DFT results

Compound, Case, Method, Remark, Result
oxygen vacancy in amorphous In–Ga–O (In:Ga = 1:2), "N = 180 atoms, sample 6", DD-PBE0 + transition-state theory with r²SCAN prefactors, a learned potential made the glass; not checked against measurements; corrected for the glass's own relaxation, "activation energy for defect diffusion (charge +2, 100–400 °C) 1.61 eV; log10 of the pre-exponential factor of the diffusion coefficient in cm²/s, q = +2, from 100 to 400 °C -0.7"
amorphous gallium zinc oxide (Ga:Zn = 1:5 in atomic ratio) with interstitial hydrogen, "N = 150 atoms, sample 4", HSE06 (relaxed in HSE06) + transition-state theory with r²SCAN prefactors, "a learned potential made the glass; the activation energy is too high, to judge by measurements", "activation energy for defect diffusion (charge +1, 100–400 °C) 1.03 eV; log10 of the pre-exponential factor of the diffusion coefficient in cm²/s, q = +1, from 100 to 400 °C -1.6"